{"compound": "zinc-blende GaP", "space_group": "F-43m", "system": "V_P–H_i complex, charge +2, atom: P with 4 Ga at 2.30 to 2.41 Å, 3.9 Å from the defect", "method": "HSE06 ΔSCF on r²SCAN geometries", "remark": "such values missed their lab check, which had only other elements; one k-point can split like atoms by about 0.3 eV", "P 2p core-level shift relative to the perfect crystal [eV]": 0.75}
{"compound": "HfO2", "space_group": "Pca21", "system": "Zr_Hf–V_O complex, defect charge +1, S = 1/2, O position (3 × Hf, d_avg = 2.10 Å), ~C1 point symmetry", "method": "hybrid DFT (HSE06)", "remark": "the electron may be partly the host's own", "N↑ − N↓ summed over all Hf atoms [electrons]": 0.35, "N↑ − N↓ summed over all O atoms [electrons]": 0.37, "N↑ − N↓ summed over all Zr atoms [electrons]": 0.28}